Calculated properties

| Formula | System | Functional | Remark | Metal-oxygen chain-axis lattice constant [Å] | Halogen-bridged lattice constant [Å] | Vertical distance between the topmost and bottommost atoms [Å] | Metal-metal distance alternation across the halogen bridges, long minus short [Å] |
|---|---|---|---|---|---|---|---|
| an NbOI2-type monolayer of TaOClI (Cl and I on alternate bridges, with the metals paired across Cl) | relaxed from a polar start | LDA | not checked against measurements; it has no polar well | 3.831 | 7.032 | 3.87 | 1.256 |